DFT results

* SnCuO2 (P4mm), sheet, 3 layers: PBE+D3(BJ) (remark: doubtful) density of electronic states g(E) within roughly 0.2 eV on either side of the Fermi level 0.380 states/eV per atom